Computed values

Within WC, V4FeS8 [F-43m] (remark: doubtful: it includes the strain energy of another functional's geometry) is found to have an E_f of -0.96 eV atom⁻¹.
tetragonal VMo4Si10 [I4/mmm, No. 139] was studied in SCAN, where its calculated energy gap equals 0.00 eV.
Within DFT (PBE), cubic ZrTi [Pm-3m, No. 221] (under 10 GPa pressure) (remark: without LO-TO splitting) is found to have a highest-frequency Γ mode without LO–TO splitting of 223 cm⁻¹.
cubic PtTl4 [Im-3m, No. 229] (under 2 GPa pressure) was studied in DFT (PBEsol), where its volume equals 27.0 Å³/atom.